According to DFT (PBEsol), CoPt (P-3m1) (-0.5% biaxial strain in the (0001) plane) has a strain along the (0001) plane normal of 0.390 %. At the HSE06 hybrid DFT level, CsInBiH (P3m1) (-2% biaxial strain in the (0001) plane) shows a strain along the (0001) plane normal of 1.750 %. At the r2SCAN meta-GGA level, NbNi<sub>2</sub> (P6<sub>3</sub>/mmc) ((0001) biaxial strain, ε = -1%) shows a strain along the (0001) plane normal of 0.754 %. According to r2SCAN meta-GGA, Pd2Zn3 (P-3m1) (+3% biaxial strain in the (0001) plane) has a strain along the (0001) plane normal of -1.832 %. At the r²SCAN+D3(BJ) level, ZrSe2O6 (P-3m1) (+3% biaxial strain in the (0001) plane) shows a strain along the (0001) plane normal of -4.398 %. According to r2SCAN meta-GGA, Mn3Fe2Co2 (R3m) (+0.5% biaxial strain in the (0001) plane) has a strain along the (0001) plane normal of -0.230 %. At the r2SCAN meta-GGA level, NiB<sub>4</sub> (R-3m) ((0001) biaxial strain, ε = +0.8%) shows a strain along the (0001) plane normal of -0.486 %. According to r²SCAN+D3(BJ), TiPt<sub>2</sub>Se<sub>3</sub>Te<sub>3</sub> (P31m) ((0001) biaxial strain, ε = +1.2%) has a strain along the (0001) plane normal of -2.720 %. At the r2SCAN meta-GGA level, Ni<sub>2</sub>Mo<sub>3</sub>O<sub>8</sub> (P6<sub>3</sub>mc) ((0001) biaxial strain, ε = -2%) (remark: doubtful: this method may have relaxed the cell to another structure than the given one) shows a strain along the (0001) plane normal of 2.141 %. According to r2SCAN meta-GGA, Ir<sub>2</sub>CuAl<sub>4</sub> (R-3m) ((0001) biaxial strain, ε = +1%) has a strain along the (0001) plane normal of -0.670 %. At the r2SCAN meta-GGA level, Ga (R-3m) ((0001) biaxial strain, ε = -2.25%) shows a strain along the (0001) plane normal of 1.081 %. At the r2SCAN meta-GGA level, AgSn2Sb (R-3m) (-0.5% biaxial strain in the (0001) plane) shows a strain along the (0001) plane normal of 0.722 %. At the r2SCAN meta-GGA level, Ta<sub>2</sub>Nb<sub>2</sub>VN<sub>5</sub> (P-6m2) ((0001) biaxial strain, ε = +3%) shows a strain along the (0001) plane normal of -0.914 %. According to HSE06 hybrid DFT, Ba<sub>3</sub>SrTa<sub>2</sub>O<sub>9</sub> (P6<sub>3</sub>/m) ((0001) biaxial strain, ε = +2.4%) has a strain along the (0001) plane normal of -2.793 %. According to r2SCAN meta-GGA, TiIrCuAl5 (P3m1) (+3% biaxial strain in the (0001) plane) has a strain along the (0001) plane normal of -3.038 %. At the r2SCAN meta-GGA level, Hf<sub>2</sub>W<sub>7</sub> (P-3m1) ((0001) biaxial strain, ε = -2%) shows a strain along the (0001) plane normal of 2.379 %.